Computed values

r²SCAN run on ferroelectric LiNbO3 [R3c, no. 161] finished: cell length a = 5.132 Å, lattice parameter c = 13.88 Å; vs observed: a = 5.148, c = 13.863 Å (trigonal, 298 K)
r²SCAN run on Cu2PdGeSe4 [I-42m, no. 121], As_{Se} defect, sublattice concentration 1/16 finished: cell length a = 5.695 Å, lattice parameter c = 10.67 Å, mean dopant–neighbour distance over the 4 closest atoms = 2.391 Å, relative change in mean atomic volume = -0.387 %
GGA-PBEsol run on SnGe6 [P-1, no. 2] finished: cell length a = 4.100 Å, lattice constant b = 9.166 Å, lattice parameter c = 10.06 Å
r²SCAN run on ZrNbCoSi2 [I-4m2] finished: cell length a = 3.810 Å, lattice parameter c = 10.97 Å
r²SCAN run on γ-TiAl, Co_{Al} defect, sublattice concentration 1/16 finished: cell length a = 2.803 Å, mean dopant–neighbour distance over the 12 closest atoms = 2.761 Å
r²SCAN run on Au3Ag7Sn [P3m1, no. 156] finished: cell length a = 5.761 Å, lattice parameter c = 7.198 Å
r²SCAN run on PbCdSe2 [C2/m], In substituting for Pb (site 1 of 2), 1 in 12 finished: cell length a = 7.238 Å, lattice constant b = 4.180 Å, lattice parameter c = 27.48 Å, mean dopant–neighbour distance over the 6 closest atoms = 2.944 Å, relative change in mean atomic volume = -0.670 %
r²SCAN run on Cu3AsS4 [P-43m], Be substituting for Cu, 1 in 12 finished: cell length a = 5.249 Å, mean dopant–neighbour distance over the 4 closest atoms = 2.121 Å, relative change in mean atomic volume = -0.455 %